Computed values

Crystal & Case & Method & Remark & Result \\
\hline
[WO2(OH)2(H2O)2](aq) + C2H5NO2 ⇌ [WO2(C2H4NO2)(OH)(H2O)](aq) + 2 H2O & ligand, in any protonation state: acetohydroxamate & ωB97M-V/SMD//B3LYP-D4 with 12 explicit outer waters plus a DLPNO-CCSD(T) correction found without them & not checked against measurements, and ωB97M-V/SMD's mean absolute error on binding constants is 1.8 log units & log K at 25 °C 7.4 \\
3C-SiC (F-43m) with N on 3.12% of the C sites (1.5×10²¹ cm⁻³) & periodic array of neutral dopants, at the undoped r2SCAN lattice, no spin-orbit coupling & r2SCAN meta-GGA & the same calculation in HSE06 missed its lab check & calculated doping-induced band gap change between the host-like band edges 0.010 eV \\
amorphous InGaZnO4 (cooled at 3 K/ps) & O atom (of a hydroxyl; neighbours In at 2.11 Å (which has 6 O), In at 2.14 Å (6 O); H at 0.980 Å; 0.98 Å from the defect) at interstitial H (charge +1; as a hydroxyl; nearest metals In at 2.6 Å, Zn at 2.6 Å, In at 2.6 Å, Ga at 2.7 Å and Zn at 2.9 Å), 1 eV broadening, energy scale calibrated to ZnO's measured peak & LAK with a full core hole on r²SCAN geometries & such values missed their lab check; a learned potential made the glass; includes a lasting rearrangement of the glass & O K-edge absorption onset at a cross section of 0.25 Mb 533.24 eV; spectral centroid Ec of the oxygen K-edge absorption in the range 528 to 548 eV 539.18 eV; energy of the 1st of 3 peaks in the oxygen K-edge X-ray absorption spectrum 535.8 eV; O K-edge photoabsorption peak location (no. 2 of 3) 538.5 eV; O K-edge photoabsorption peak location (no. 3 of 3) 546.5 eV \\
diamond cubic Si & Zn_i, M_tot = 0 μ_B at q = +2, M_tot = 1 μ_B at q = +1 & DD-r²SCAN + one-dimensional multiphonon theory with HSE06 coupling & other routes probably dominate; such values missed their lab check badly, and real capture can be far faster & σp (direct multiphonon, 300 K, q = +1) 1.6e-24 cm² \\